Calculated properties

According to PET-MAD-S 1.6 (machine-learned potential), Ti4C3N [No. 221] (+0.8% biaxial strain parallel to (001)) has an energy relative to the unstrained structure of 2.221 meV per atom and a direction-averaged in-plane stress σ_ip (positive for tension) of 4.421 GPa.
At the MACE-MPA-0 (machine-learned potential) level, AlScLa2O6 [No. 87] (+0.8% biaxial strain parallel to (001)) shows an energy relative to the unstrained structure of 1.422 meV per atom and a direction-averaged in-plane stress σ_ip (positive for tension) of 2.291 GPa.
In the lab, unstrained NiF2 (P42/mnm) shows a density of 4.7 g/cm³ (298 K). In the lab, unstrained NiF2 (tetragonal, P42/mnm) shows a = 4.651, c = 3.084 Å. According to PBEsol, rutile NiF2 (-2.4% biaxial strain parallel to (001)) has a cell length a of 4.526 angstrom, a unit-cell parameter c of 3.113 angstrom, a ρ of 5.036 g/cm3, a mean NN distance of 1.949 angstrom, a shortest Ni–neighbor distance in the first coordination shell of 1.949 angstrom and a maximum first-shell Ni–neighbour separation r_max of 1.997 angstrom.
According to PBE, Al4Ga4N7As [No. 6] (uniaxial [100] strain of +0.8%) has a near-Fermi-level density of states (DOS, window half-width ≈ 0.4 eV) of 0.054 states/eV per atom, an energy relative to the unstrained structure of 0.532 meV per atom and a longitudinal stress in uniaxial tension (+) or compression (−) of 1.841 GPa.